DFT results

chalcopyrite copper thiogallate (spin polarization neglected) was studied in DFT-r2SCAN, where its ΔHf equals -0.7 eV/atom. the magnesium nickel iridium boride Mg2NiIr5B2 [P4/mbm] was studied in DFT-r2SCAN, where its ΔHf equals -0.4 eV/atom. the yttrium silicide Y5Si4 [Pnma] was studied in DFT-r2SCAN, where its ΔHf equals -0.8 eV/atom. Within r²SCAN+rVV10, Sn3SbSe6 [P21/m] is found to have a ΔHf of -0.4 eV/atom. Within DFT-r2SCAN, the Zr-Cd compound ZrCd [P4/nmm] is found to have a ΔHf of -0.1 eV/atom. Within DFT-r2SCAN, the zirconium indium carbide Zr4InC3 [P63/mmc] is found to have a ΔHf of -0.9 eV/atom. the hafnium tantalum carbide HfTa2C2 [Immm] was studied in DFT-PBEsol, where its ΔHf equals -0.7 eV/atom. AsSe2 [C2] was studied in vdW-DF3-opt2, where its ΔHf equals -0.1 eV/atom. Within DFT-r2SCAN, La2Te4O11 [C2/c] is found to have a ΔHf of -2.0 eV/atom. In the lab, it shows a formation enthalpy of -3116.5 kJ/mol (298.15 K, solution calorimetry). the lead bismuth aluminum telluride Pb7BiAl16Te32 [I422] was studied in HSEsol, where its ΔHf equals -0.5 eV/atom. Ce3Pd4Si4 [Immm] was studied in DFT-r2SCAN, where its ΔHf equals -0.9 eV/atom. the strontium titanium oxide Sr2Ti2O5 [P4/mmm] was studied in DFT-r2SCAN, where its ΔHf equals -3.2 eV/atom.